Relaxed structures from a DFT study of the gas-phase protolysis RuCl4 + (CH3)3CNH2 → Ru((CH3)3CNH)Cl3 + HCl

They can include metastable forms and fragments. Learned potentials proposed many of the starting structures.

A free molecule (4 C, 3 Cl, 10 H, 1 N and 1 Ru atoms, singlet), relaxed in ωB97X-D3(BJ):
19
pbc="F F F"
Ru 1.543 1.664 -0.278
C -0.967 -0.837 1.433
H -1.226 -1.906 1.398
H -1.881 -0.273 1.676
H -0.234 -0.679 2.238
C -0.392 -0.391 0.085
C -1.415 -0.549 -1.046
H -2.32 0.043 -0.84
H -0.988 -0.211 -2.002
H -1.712 -1.605 -1.144
C 0.905 -1.142 -0.238
H 1.626 -1.069 0.59
H 1.369 -0.758 -1.166
H 0.696 -2.207 -0.415
N -0.044 1.034 0.181
H -0.761 1.687 0.492
Cl 0.947 3.772 0.185
Cl 1.786 1.944 -2.454
Cl 3.07 1.481 1.305

A free molecule (4 C, 3 Cl, 10 H, 1 N and 1 Ru atoms, triplet), relaxed in ωB97X-D3(BJ):
19
pbc="F F F"
Ru 1.741 -1.382 1.035
C 0.597 1.407 -0.088
H 0.067 2.344 -0.315
H 0.949 1.463 0.953
H 1.473 1.331 -0.747
C -0.355 0.232 -0.296
C -0.83 0.174 -1.755
H -1.498 -0.686 -1.922
H -1.39 1.089 -2.001
H 0.026 0.092 -2.44
C -1.547 0.317 0.667
H -1.197 0.321 1.71
H -2.115 1.242 0.483
H -2.229 -0.537 0.531
N 0.332 -1.047 -0.034
H -0.231 -1.864 -0.271
Cl 1.515 -0.59 3.077
Cl 3.592 -0.359 0.323
Cl 1.098 -3.549 1.089

The reactants' complex (4 C, 4 Cl, 11 H, 1 N and 1 Ru atoms, singlet), relaxed in ωB97X-D3(BJ):
21
pbc="F F F"
Ru 0.433 2.234 1.069
Cl 0.483 3.662 -0.593
Cl 0.745 3.745 2.68
Cl -1.732 1.941 1.487
Cl 2.51 1.423 1.168
C -1.604 -0.908 -0.659
H -1.8 -0.629 -1.707
H -1.862 -1.971 -0.541
H -2.263 -0.317 -0.008
C -0.133 -0.687 -0.298
C 0.772 -1.488 -1.242
H 1.834 -1.322 -0.998
H 0.602 -1.201 -2.293
H 0.567 -2.564 -1.147
C 0.129 -1.098 1.152
H 1.182 -0.953 1.428
H -0.503 -0.529 1.849
H -0.114 -2.164 1.275
N 0.184 0.779 -0.504
H 1.074 0.86 -0.989
H -0.505 1.187 -1.129
